DFT results

At the r2SCAN level, Au₅Zn₅Ga₂ (No. 2) shows a bare plasma frequency ωpl of 6.55 eV, a r.m.s. Fermi speed of 10.0 ×10⁵ m/s, a ρ0λ product of 12.1 ×10⁻¹⁶ Ω m², a lowest free-carrier plasma energy of 5.33 eV, a maximum Drude plasma frequency of 7.69 eV and a product of resistivity and electron mean free path along the most favourable axis of 9.19 ×10⁻¹⁶ Ω m².